Simulation summary

monoclinic Na2NiPbO4 (space group No. 10) was studied in DFT (r2SCAN), where its calculated E_LUMO − E_HOMO equals 0.829 eV.
As at the Se position (As(Se)) (3-fold site) in monoclinic In2ZrSe3 (space group No. 11) (1 in 12) was studied in optB88-vdW, where its calculated E_LUMO − E_HOMO equals 0.000 eV.
Within hybrid DFT (HSE06), In at the Sn position (In(Sn)) (next to 2 S and 4 Se) in triclinic Pb4Sn2S3Se3 (space group No. 1) (1 in 4) is found to have a calculated E_LUMO − E_HOMO of 0.000 eV.
Within DFT (r2SCAN), Al at the Hg position (Al(Hg)) (site 4 of 4) in tetragonal Hg7STe6 (space group No. 119) (1 in 14) is found to have a calculated E_LUMO − E_HOMO of 0.000 eV.
As at the Cu position (As(Cu)) in stannite Cu2ZnSnSe4 (1 in 10) was studied in optPBE-vdW, where its calculated E_LUMO − E_HOMO equals 0.000 eV.
Si substituting for Se in 1T-SnSe2 (space group P-3m1) (1 in 18) was studied in rVV10, where its calculated E_LUMO − E_HOMO equals 0.000 eV.
Within hybrid DFT (HSE06), P substituting for Te (next to 2 Mg and 2 Zn) in MgZn3STe3 (space group Pm) (1 in 12) is found to have a calculated E_LUMO − E_HOMO of 0.000 eV.
Si at the As position (Si(As)) (site 1 of 3) in orthorhombic In8N3As5 (space group No. 25) (1 in 10) was studied in hybrid DFT (HSE06), where its calculated E_LUMO − E_HOMO equals 0.000 eV.
Within rSCAN, Fe at the Zn position (Fe(Zn)) in cubic ZnO2 (space group No. 205) (25% Fe) (remark: doubtful: the moment doesn't fit the electron count, so bands are partly filled on this k-mesh) is found to have a calculated E_LUMO − E_HOMO of 0.000 eV.
Neutral interstitial Cl (Cl(i)) in rhombohedral RbLi2YCl6 (space group No. 148) (40-atom cell) was studied in DD-r2SCANH, where its calculated E_LUMO − E_HOMO equals 4.928 eV, its net μ_spin per cell equals 1 Bohr magnetons and its highest spin moment of any atom equals 0.460 Bohr magnetons.
Within r2SCAN+D3(BJ)-ATM, Sr at the La position (Sr(La)) in cubic LaCu4In (space group No. 216) (1 in 4) is found to have a calculated E_LUMO − E_HOMO of 0.000 eV.
Within hybrid DFT (HSE06), Sc6WSb2 (space group P31m) is found to have a calculated E_LUMO − E_HOMO of 0.000 eV.